Task: estimate the r2SCAN result for La₂NiSb₄ [P4̄m2].
Answer: rms Fermi velocity 0.52 ×10⁶ m/s, ω_log 11 meV, Allen–Dynes root-mean-square phonon frequency ω2 13 meV, electron-phonon coupling constant λ times mean square phonon energy 68 meV², phonon energy at which the cumulative electron-phonon coupling λ(ω) reaches half its total 12 meV and maximum phonon energy 29 meV

Task: estimate the r2SCAN+U result for V₄O₉ [Pnma].
Answer: enthalpy of formation -2.37 eV/atom